Computed values

B4 magnesium selenide
functional: MS2
average volume per atom: 26.2 Å³/atom